According to r2SCAN on HSE06 geometries, the Ca_Al-H_i associate in α-Al2O3 (charge +2, spin 1, about C1 symmetry, nucleus: O with 3 Al at 1.87 to 1.97 Å, 1 O at 2.14 Å and 1 Ca at 2.16 Å, 5.79 Å from the atom with the most spin) (remark: in a test radical the isotropic part was over 25% off the all-electron value) has an isotropic ¹⁷O hyperfine coupling a of -40.8 MHz and an axial ¹⁷O hyperfine coupling b (A∥ = a + 2b) of -35.1 MHz.

According to ωB97M-V/SMD//B3LYP-D4, the aqueous oxidation of the Si-H bond of SiH(OH)2-H by HO2⁻ (3 further explicit waters, etchant at 1 mol/L, multistep oxidation) (remark: this method missed its lab check) has a Gibbs energy of the reactant complex relative to the separated reactants (25 °C) of -11.3 kJ/mol, a Gibbs energy of the first transition state relative to the separated reactants (Si-O forms, 25 °C) of 21.0 kJ/mol, a Gibbs energy of the intermediate relative to the separated reactants (adduct, 25 °C) of -1.0 kJ/mol and a Gibbs energy of the product complex relative to the separated reactants (25 °C) of -452.0 kJ/mol.

According to r2SCAN + T-matrix and Boltzmann transport, Li on Ga's site in ZnInGaO4 (space group R3m) (ordered model, charge -2, no free-carrier scattering, 1e20 defects/cm³, 300 K, relaxation-time approximation) (remark: this method missed its lab check on dopants that give free carriers; the defect's scattering is probably a little low; the real, disordered material conducts heat much less well) has a phonon mean free path (below which 50% of the heat is carried) of 180 nm.

According to DFT (r2SCAN), Sn_Si in zircon-type ZrSiO4 (remark: this charge state isn't settled) has a Bader charge of the Sn atom (defect charge +4) of 2.50 e, a Bader charge of the Sn atom (defect charge +3) of 2.52 e, a Bader charge of the Sn atom (defect charge 0) of 2.50 e and a Bader charge of the Sn atom (defect charge -2) of 1.47 e.

At the LAK on r2SCAN geometries level, an O atom (bonded to 3 Ga at 1.86 to 1.94 Å) in amorphous Ga2O3 (a-Ga2O3) (melt-quench model no. 8, without defects) (remark: such values missed their lab check; a learned potential made the glass) shows a quadrupole coupling C_Q of ¹⁷O of 6.38 MHz.

At the rev-vdW-DF2 level, the reaction CH3CH(CH3)OH* → CH3C(CH3)OH* + H* on Mo(110) precovered with 1.7 PhEt per nm² (1.75 nm² cell, PhEt: ethylbenzene) (remark: the search may have missed a lower arrangement of the layer) shows a C-H distance in the transition state (breaking bond) of 1.50 Å, a magnitude of the transition state's imaginary frequency (rigid slab) of 1033 cm-1, a net Bader charge on the adsorbate in the transition state of -0.41 e and a zero-point correction to the forward barrier of -0.20 eV.

At the HISS level, interstitial H near the interface of orthorhombic Hf0.5Zr0.5O2(100) on amorphous SiO2 (6.2 Å into the orthorhombic Hf0.5Zr0.5O2 from interface 2, bonded to 1 O at charge +1, bonded to 1 Hf + 1 Zr at charge -1, Fermi level at the VBM of orthorhombic Hf0.5Zr0.5O2, against H2 molecules) (remark: one site in one model; not checked against measurements) shows a formation energy (charge -1) of 5.73 eV.

According to r2SCAN+rVV10, Sr-doped polar orthorhombic ZrO2 (Pca2₁) with Sr on 6.25% of cation sites and charge-compensating vacancies on 3.12% of O sites (uniform cation-plane-crossing switching path through Pbcm (oxygen crosses), (001) film, ε_biax = 0%, one quasirandom Zr30Sr2O62 cell) has a volume per cation site (at the transition state) of 33.84 Å³ and a calculated band gap (at the transition state) of 3.80 eV.

According to optB88-vdW//rev-vdW-DF2, HCOOH* → HCOO* + H* on acac-precovered Ir(111) (1.9 acac/nm²) (1.61 nm² cell, acac: acetylacetonate) (remark: not checked against measurements) has a reaction energy (each species adsorbed separately) of -0.65 eV.

According to r2SCAN on r2SCAN+rVV10 geometries, the reaction Al-O + NH3 → Al-NH2 + H-O of one molecule with one Al-O bond in amorphous LaAlO3 (mean over 3 typical bonds) (remark: the same calculation in r2SCAN+rVV10 missed its lab check on reaction energies; a learned potential made the glass; the search is unsure in glasses with a metal; at some sites the attacked bond doesn't fully break; at some sites the search may have missed a lower form; at some sites it includes a lasting rearrangement of the glass) has a reaction energy (from the free gas and the empty glass, negative if favourable) of 1.77 eV.

At the HSE06 + one-dimensional multiphonon theory level, the C_Si-F_C associate in 4H-SiC (space group P63mc, no. 186) (occupying the hexagonal Si and quasi-cubic (k) C sites, and after gaining an electron the hexagonal C and hexagonal Si sites, net magnetization 1 μB in charge state -2 and 0 μB in charge state -3, metastable in charge state -3) (remark: one charge is never the lowest (negative U); depends on where the coupling is taken; such values missed their lab check badly, and real capture can be far faster) shows a direct multiphonon capture cross-section at 300 K (electron capture at charge -2) of 1.9e-21 cm², a direct multiphonon capture cross-section at 150 K (electron capture at charge -2) of 3.6e-23 cm², a direct multiphonon capture cross-section at 450 K (electron capture at charge -2) of 1.2e-20 cm², a direct multiphonon capture coefficient at 300 K (electron capture at charge -2) of 3.7e-14 cm³/s and an activation energy of the capture cross-section near 300 K (electron capture at charge -2) of 0.13 eV.

At the rev-vdW-DF2 level, iPr-amd adsorbed on Al-terminated Ni2Al3(10-11) (iPr-amd: N,N'-diisopropylacetamidinate) shows a net Bader charge on the adsorbate of -1.04 e, a work function change on adsorption (one adsorbate per 1.93 nm²) of -0.59 eV and a highest harmonic wavenumber of the adsorbate of 3127 cm-1.

At the HSE06//r2SCAN+rVV10 level, a rearranged form of bare β-Si3N4(0001), after replacing 2 N by 3 O at 1.3 places per nm² (1.50 nm² cell) (remark: a rebuilt layer, which a real surface needn't reach) shows a shift of the vacuum level from the unmodified surface (against the potential deep in the slab) of 0.28 eV.

According to hybrid DFT (HSE06), In substituting for As near the interface between HfO2 and In-terminated InAs(001) (5.0 Å into the InAs from interface 2, the lower cation-terminated (001) face of InAs against HfO2, at a site bonded to 4 In) (remark: one site in one model; shallow levels aren't counted) has a stable charge with the Fermi level at the VBM of InAs of 1 e and a stable charge with the Fermi level at the CBM of InAs of 0.00 e.

At the rev-vdW-DF2 level, a layer of adsorbed cyclopentadienyl (Cp) on the Al-terminated (100) surface of NiAl (slab area 1.49 × 10⁻¹⁴ cm² per cell) (remark: not checked against measurements) shows a mean formation energy per adsorbate (0.7 per nm², against CH4(g) and H2(g)) of 3.71 eV, a mean formation energy per adsorbate (1.3 per nm², against CH4(g) and H2(g)) of 3.77 eV, a mean formation energy per adsorbate (2.0 per nm², against CH4(g) and H2(g)) of 3.81 eV, a mean formation energy per adsorbate (2.7 per nm², against CH4(g) and H2(g)) of 3.83 eV, a mean formation energy per adsorbate (3.3 per nm², against CH4(g) and H2(g)) of 4.24 eV and a mean formation energy per adsorbate (4.0 per nm², against CH4(g) and H2(g)) of 4.57 eV.

At the DLPNO-CCSD(T)/CBS//B3LYP-D4 plus ωB97M-V/SMD solvation level, Si-Si bond oxidation in an aqueous medium with HO2⁻ as the oxidant (silicon represented by a SiH2(SiH3)-SiH3 cluster) (1 M etchant, 4 extra explicit solvent waters, competing path to the lowest found, oxidation in multiple steps) (remark: this method missed its lab check) shows a Gibbs energy barrier at 25 °C (largest rise from the reactants or any minimum reached first) of 51.1 kJ/mol.

At the PBEsol ΔSCF on HSE06 geometries level, a Si atom (bonded to 1 B at 2.08 Å and 3 Si at 2.38 to 2.46 Å; bonded to the added B; 1.6 Å into the Si from the Si/SiO2 interface at the channel's lower face) at a Si dangling bond (backed by two Si and one O) with B in place of the Si (charge 0; 1.0 Å into the Si from the Si/SiO2 interface at the channel's lower face) in a stack of Si(001)-supported HfO2/SiO2 containing La dopants (remark: atoms' shifts narrowly missed their lab check; one small model of the interface; the frozen core made Si's shifts 12% too large in test molecules) shows a core-level Si 2p binding-energy shift (relative to the mean line inside the Si without the defect) of 0.01 eV, an initial-state part of the Si 2p shift (relative to the mean line inside the Si without the defect) of -0.07 eV and a final-state (screening) part of the Si 2p shift (relative to the mean line inside the Si without the defect) of 0.08 eV.

According to TASK on r2SCAN geometries, CdTe:Br (F-43m, N_Br = 2.3×10²⁰ cm⁻³, 1.56% of Te sites) (non-SOC calculation, ordered array of charge-neutral dopants, undoped r2SCAN+rVV10 cell parameters) (remark: not checked against measurements) has a Fermi level above the conduction band edge (undoped host with as many electrons in jellium) of 0.665 eV.

According to LAK on r2SCAN geometries, an O atom (bonded to 2 In, 1 Ga and 1 Zn; 3.95 Å from the defect) at an O vacancy holding one H (charge -1; as H on metal; the missing O was bonded to 2 In and 1 Ga; nearest metals In at 1.9 Å, In at 2.1 Å, Ga at 2.4 Å, Ga at 3.3 Å and Ga at 3.4 Å) in a-InGaZnO (In:Ga:Zn = 3:2:1) (remark: such values missed their lab check; a learned potential made the glass; it may ionize in a larger cell; metals trap two of the electrons, and in HSE06 such forms are almost never as stable as charge +1) has a quadrupole coupling C_Q of ¹⁷O of -2.87 MHz.

At the DFT (r2SCAN) level, W at the Σ27(115)[1-10] STGB in fcc Cu (Cu substitutional site, 0.3 Å off the boundary plane, 1 solute/1.00 nm²) (remark: this method missed its lab check) shows a segregation energy from a substitutional site in bulk Cu (negative if bound) of 0.00 eV.

According to PBEsol ΔSCF on r2SCAN+rVV10 geometries, a C atom (bonded to 3 H and O) of intact adsorbed MeOH on clean wurtzite ZnO(10-10) (surface coverage 0.75 nm⁻²) (remark: not checked against measurements) has a core-level C 1s binding-energy shift (relative to C bonded to 3 H and O in gaseous MeOH) of -0.81 eV.

According to r2SCAN+rVV10, the removal of one surface atom as H2O(g) on initially bare bixbyite Y2O3(111) surface at an adsorbed HCl coverage of 9.3 nm⁻² (periodic surface cell, 1.94 nm² in area) (remark: not checked against measurements; a rebuilt layer, which a real surface needn't reach; an upper bound) has a removal energy (at the easiest site found, with any ligands taken from the surface) of 0.90 eV.

According to LAK on r2SCAN geometries, an O atom (bonded to 2 Ga and 1 Zn; 3.73 Å from the defect) at interstitial H (charge +1; as a hydroxyl; nearest metals Ga at 2.4 Å, In at 2.5 Å, Ga at 2.5 Å, Ga at 2.8 Å and Ga at 3.0 Å) in a-InGaZnO (In:Ga:Zn = 2:3:1) (remark: such values missed their lab check; a learned potential made the glass; includes a lasting rearrangement of the glass) has a quadrupole coupling C_Q of ¹⁷O of 5.49 MHz.

According to a mean-field microkinetic model on optB88-vdW//rev-vdW-DF2 (worse than guessing on published processes), thermal atomic layer deposition of HfSi on the silicon-terminated HfSi(210) surface (lattice parameters b < c < a) using HfCl4 followed by SiH4 (doses: 10 Pa for 2 s then 100 Pa for 10 s, with 5 s purges) (remark: this model missed its lab check; no growth of HfSi; that may be false, as this functional puts deposition too far uphill) has a net Hf growth per cycle (400 °C) of 0.00 atoms/nm² and a net Si growth per cycle (400 °C) of 0.00 atoms/nm².

According to r2SCAN ΔSCF on r2SCAN+rVV10 geometries, a surface N atom (bonded to H and 3 Ti, and to Ti of the adsorbate; donating an H bond to I; 0.1 Å above the adsorbate-free surface's top heavy atom; one of 2 alike) beside the adsorbed product of the step N-H* + TiI4 → N-TiI3* + HI on fully NH-covered TiN(111), with NH on the N sites that continue the bulk lattice (surface coverage 1.08 nm⁻²) (remark: its lab check passed, but had no case like this; an idealized termination; the product may have lower forms) has a core-level N 1s binding energy (from the Fermi level, calibrated to one measured line) of 396.98 eV, a core-level N 1s binding-energy shift (relative to the substrate's own line) of -0.24 eV, an initial-state part of the N 1s shift (relative to the substrate's own line) of -0.64 eV and a final-state (screening) part of the N 1s shift (relative to the substrate's own line) of 0.40 eV.

According to transition-state theory with Eckart tunneling on CCSD(T)//ωB97X-D3(BJ), the gas-phase addition VOCl3 + Si2H6 → V(SiH3O)(SiH3)Cl3 (remark: not checked against measurements; may be far slower at low pressure; its basis overbinds saddles with such heavy atoms, so the barrier is probably too low) has a log10 of the rate constant in cm³ molecule⁻¹ s⁻¹ (100 °C, high-pressure limit) of -32.3, a log10 of the rate constant in cm³ molecule⁻¹ s⁻¹ (200 °C, high-pressure limit) of -28.6, a log10 of the rate constant in cm³ molecule⁻¹ s⁻¹ (300 °C, high-pressure limit) of -26.2 and a log10 of the rate constant in cm³ molecule⁻¹ s⁻¹ (400 °C, high-pressure limit) of -24.5.

At the r2SCAN+rVV10 level, the reaction Bi(CH3)3(g) → Bi(CH3)2* + CH3* (dissociative adsorption; Bi(CH3)2 goes to the P atom and CH3 to the In atom) at two bonded surface atoms (bare In and bare P) on clean (110) InP (simulation box cross-sectional area: 1.47 nm2) shows a Bi-P distance at the transition state (a bond that the reaction forms) of 3.10 Å, a C-In distance at the transition state (a bond that the reaction forms) of 2.29 Å and a Bi-C distance at the transition state (a bond that the reaction breaks) of 3.00 Å.

At the binary-encounter-Bethe (BEB) theory on Hartree-Fock orbitals with an ωB97M-V threshold level, gaseous CoCl2(NH2) (name: amidodichlorocobalt) (remark: not checked against measurements; Hartree-Fock's electronic state differs from DFT's, so it's rougher) shows an electron-impact ionization rate coefficient (Maxwellian electrons, kT = 2 eV) of 2.7e-16 m³/s, an electron-impact ionization rate coefficient (Maxwellian electrons, kT = 3 eV) of 2.4e-15 m³/s, an electron-impact ionization rate coefficient (Maxwellian electrons, kT = 5 eV) of 1.6e-14 m³/s and an electron-impact ionization rate coefficient (Maxwellian electrons, kT = 10 eV) of 8.1e-14 m³/s.

According to PBEsol at r2SCAN's lattice, a vacancy of As next to interstitial H in zinc-blende AlAs (space group F-43m) (charge 0, C2v symmetry, local vibrational mode: the 3rd highest of 7, a bend or wag of H across its bonds to Al and Al) (remark: the cell may be too small; may depend on the cell's size and k-points) has a harmonic wavenumber of 605 cm-1.

According to r2SCAN+rVV10, the removal of one surface atom as PdCl2(g) on Cl adsorbed on clean Pd(111), coverage 5.1 nm⁻² (periodic surface cell, 0.79 nm² in area) (remark: not checked against measurements; an upper bound; its electronic state is in doubt; r2SCAN+rVV10's magnetism here may be an artefact) has a removal energy (at the easiest site found, with any ligands taken from the surface) of 5.89 eV.

At the hybrid DFT (HSE06) level, the Mn_Ga-Sc_Ga associate in wurtzite GaN (charge 0, spin 2, about Cs symmetry, nucleus: N with 3 Ga at 1.95 Å and 1 Mn at 2.04 Å, 2.04 Å from the atom with the most spin) shows a net p spin on the atom (in its PAW sphere) of 0.029 electrons.

According to HSE06-D3(BJ)//r2SCAN+rVV10 with a ωB97M-V cluster correction, the etch step (*C)3CH + HCl(g) → (*C)3CCl + H2(g) (HCl replacing H) on diamond(111):H at one monolayer, one H bonded to each outermost C atom (simulation box with 0.88 nm² in-plane area) (remark: not checked against measurements) has an adsorption energy before reaction (negative if bound) of -0.14 eV, a reaction energy (from the separated reactants to the separated products) of 0.65 eV, a reaction energy (from the separated reactants to the adsorbed products, before desorption) of 0.59 eV and a desorption energy of the gaseous product of 0.06 eV.